DFT results

Calculations on a sheet of ScInSe3 with MACE-MPA-0 (machine-learned potential) yield a lowest optical phonon at the zone centre (negative if imaginary) of 23.58 cm⁻¹.
With HSE06, we obtain for Li₃TaSe₂Te₂ [No. 9] a calculated band gap of 2.8 eV.
With PBEsol, we obtain for MgCd₂ZnS₄ [No. 6] ((001) biaxial strain, ε = +1.2%) a static permittivity of 9.
Calculations on CuGaBr₄ [No. 10] with PBE+D3(BJ) yield a shear modulus (Hill average) of 11.26 GPa, a Young's modulus (Hill average) of 29.18 GPa and a Poisson's ratio (Hill average) of 0.295.
Calculations on GeSi₂N₄ [No. 6] ((010) biaxial strain, ε = -1.5%) with GFN1-xTB (tight binding) yield a volume of 12 Å³/atom.
With r2SCAN, we obtain for KLiTa₂O₆ [No. 160] (remark: doubtful) a lattice constant c of 16.33 Å.
With PBE, we obtain for Bi4AsO4Br [C2/m] (-1% biaxial strain in the (001) plane) an energy relative to the unstrained cell of 1.749 meV/atom and a mean in-plane stress, positive in tension of -1.245 GPa.
Calculations on cubic SrHfO₃ with HSEsol yield a calculated band gap of 5.2 eV. When it is measured, the band gap is 6.1 eV (cubic perovskite).
With PBE, we obtain for cubic perovskite PbSnO3 [Pm-3m] a density of 8.856 g/cm³, a mean distance to the nearest neighbour of 2.233 Å, a lattice constant a of 4.123 Å and a mean distance from the Sn site to its 6 nearest neighbours of 2.062 Å. Measurements on PbSnO3 (phase not stated) find a density of 8.1 g/cm³.
With PBE, we obtain for GeSi₄ [No. 160] (uniaxial [112̄0] strain of +3%, laterally clamped) a mean electron mass of 0.29 m_e.
With r2SCAN+D3(BJ), we obtain for W₄S₅Se₃ [No. 6] a shortest distance from Se to its first shell of neighbours of 2.521 Å and a longest distance from Se to its first shell of neighbours of 2.531 Å.
Calculations on Li₂VBiO₆ [No. 146] with HSE06 yield a calculated band gap of 2.4 eV.
Calculations on YNbO₄ [No. 13] (relaxed from the Pc structure) with PBE (remark: doubtful: it includes the strain energy of another functional's geometry) yield an energy relative to the P2/c structure of -0.04 meV/atom.
With PBE, we obtain for Ba2AlVSe6 [P4/mmm] an energy of formation of -1.1 eV/atom.
Calculations on ZrSi₃C₄ [No. 156] with LDA yield a hole mass (harmonic mean over directions) of 0.448 m_e.
Calculations on Al₂SiO₅ [No. 15] with PBE+D3 yield an energy relative to the P-1 structure of 65.49 meV/atom.